[DFT (r2SCAN)] Rb3W2Co4As6 (I4/mmm): calculated band gap = 0.0 eV
[hybrid DFT (HSE06)] LiInGeO4 (P4122): calculated band gap = 4.1 eV
[hybrid DFT (HSE06)] K3Sb (P63/mmc): calculated band gap = 1.0 eV [expt.: band gap = 1.1 eV (α)]
[r2SCAN+rVV10] scheelite-type YVO4 (I41/a): calculated band gap = 3.2 eV [expt.: YVO4 (I41/amd): band gap = 3.5 eV]
[r2SCAN+rVV10] Ag1 Bi1 Eu1 (P63/mmc): calculated band gap = 0.0 eV
[an optimally tuned hybrid with spin-orbit coupling] O2 Sc2 Se1 (P-3m1): calculated band gap = 2.5 eV
[hybrid DFT (HSE06)] Al1 In1 Se4 Zn1 (I-4): calculated band gap = 2.5 eV
[GW (G0W0 from r2SCAN)] NaSb2F7 (C2): calculated band gap = 7.5 eV